DFT results

formula  space group  case  method  remark  result  lab value
CuPt-ordered GaAlAs2  -  neutral gallium vacancy (V_{Ga}), supercell size: 28 atoms  DFT-PBEsol  -  theoretical maximum bandgap in the neighbourhood of the Fermi energy 0.822 eV; theoretical energy gap between occupied and unoccupied states 0.000 eV  -
(10-10)-oriented Al5InN6 surface  P31m, no. 157  9.6-Å-thick slab  HSE06@PBE  -  theoretical minimum direct band gap 3.580 eV  -
BaSi  Cmcm  (100) surface, 9.9 Å film  DFT-PBEsol  -  average nearest-neighbor distance 2.845 Å; film thickness t from the outermost nuclear positions 7.685 Å; closest atom–atom distance 2.412 Å  -
CoNiAl2  P2_1, no. 4  -  WC  -  mean atomic volume 12.0 A^3/atom  -
Sc5InN6  P-3m1, no. 164  neutral scandium vacancy (V_{Sc}) (site 3 of 3), supercell size: 48 atoms  DFT-HSE06  doubtful  M_tot per cell 1 μ_B  -
BiSbSeTe2  R3m, no. 160  -  PET-OMAD-S+D3(BJ) (machine-learned potential)  -  lowest zone-center optical phonon frequency (negative if imaginary) 49.38 cm⁻¹  -
GaAl3As4  Pm, no. 6  -  WC  doubtful: it includes the strain energy of another functional's geometry  formation energy from the elements -0.41 eV atom⁻¹  -
Au2AgPd  P-6m2  (11-20) surface, 5.8 Å film  DFT-r2SCAN  doubtful: it includes the strain energy of another functional's geometry  surface energy 1.19 J m⁻²  -
AgSbSeTe  P3m1  (11-20) surface, 6.4 Å film  DFT-PBE  -  E_vac − E_CBM 4.45 eV  -
PdAu  -  thin (001)-oriented layer, ~12 Å slab cut parallel to {111} of the cubic parent structure, with Pt occupying the outermost Pd sites  DFT (LDA)  -  WF 6.04 eV  -
B-Ta2O5  C2/c  (001) surface, 5.4 Å film  DFT-r2SCAN  -  E_vac − E_CBM 4.66 eV  Ta2O5 (phase not stated): electron affinity = 3.2 eV
TaWC  P3m1  (11-20) surface, 6.1 Å film  DFT-PBEsol  -  WF 4.08 eV  -
(11-20)-oriented Zn2AsBr surface  R3m, no. 160  8.1-Å-thick slab  WC  -  E_vac − E_CBM 4.04 eV  -
RbKZn2F6  Fm-3m  -  r2SCAN+D3(BJ)  doubtful  harmonic mean of the directional hole effective masses 1.120 m0  -
In6Al2N7As  Cm  -  DFT-r2SCAN  -  N(E) within ~0.4 eV of EF 0.055 states/eV per atom  -
RbLuOS  R3m, no. 160  iodine-for-sulfur substitution (I_{S}), 1 in every 7 substituted  DFT-r2SCAN  -  theoretical maximum bandgap in the neighbourhood of the Fermi energy 2.582 eV; theoretical energy gap between occupied and unoccupied states 0.000 eV  -